First-principles data

According to r²SCAN ΔSCF on r²SCAN+rVV10 geometries, an N atom (in C9H17N2Zr; bonded to 2 C and Zr, and to Al of the surface; one of 2 alike) of reacted ZrCp(NMe2)3 (split into C9H17N2Zr (on Al and N) and C2H6N (on Al)) on bare AlN(10-10) (coverage 0.59 per nm²) (remark: not checked against measurements; other products may be lower) has a core-level N 1s binding-energy shift (relative to N bonded to 2 C and Zr in gaseous ZrCp(NMe2)3, a mean over 3 such atoms) of 0.89 eV, an initial-state part of the N 1s shift (relative to N bonded to 2 C and Zr in gaseous ZrCp(NMe2)3, a mean over 3 such atoms) of 1.83 eV and a final-state (screening) part of the N 1s shift (relative to N bonded to 2 C and Zr in gaseous ZrCp(NMe2)3, a mean over 3 such atoms) of -0.94 eV.
At the HSE06 ΔSCF on r²SCAN+rVV10 geometries level, an N atom (in C9H17N2Zr; bonded to 2 C and Zr, and to Hf of the surface; one of 2 alike) of the adsorbed product of the step O-H* + ZrCp(NMe2)3 → O-Zr(C5H5)(NMe2)2* + HNMe2 on hydroxylated monoclinic HfO2(001), with 7.6 bridging OH per nm² (coverage 0.95 per nm²) (remark: not checked against measurements; the product may have lower forms) shows a core-level N 1s binding-energy shift (relative to N bonded to 2 C and Zr in gaseous ZrCp(NMe2)3, a mean over 3 such atoms) of 0.03 eV.